Formula	Symmetry	Functional	Remark	ω_max(Γ) [cm^-1]
tetragonal PbSnZnTe3	I4mm, no. 107	PBEsol	without LO-TO splitting	154
tetragonal Hg4GeSTe4	I4mm, no. 107	SevenNet-0 (machine-learned potential)	without LO-TO splitting	320
hexagonal ZrPdGa	P6_3/mmc, no. 194	PBEsol	without LO-TO splitting	254
tetragonal Pb2Ti2O5	P4/mmm, no. 123	PBEsol	without LO-TO splitting	534